Calculated properties

tetragonal TaTiGe (I4/mmm), neutral tantalum vacancy (V(Ta)), 30-atom host supercell by r2SCAN+SOC => D(E) averaged from about 0.4 eV below to about 0.4 eV above EF 0.649 states/eV per atom